Formula	Space group	Functional	Result
RbNa3(O2)4	I4/mmm	r²SCAN	site moments (O) 0.33 μB
rhombohedral BaVS₂O₈	R-3	r²SCAN+U	site moments (V) 2.32 μB
triclinic C₂₀H₂₀Cl₄CuN₁₄	P-1	r²SCAN+rVV10	site moments (Cu) 0.59 μB
monoclinic UMn₂Li₃Se₆	C2/m	r²SCAN	site moments (Mn) 4.39 μB; site moments (U) 1.56 μB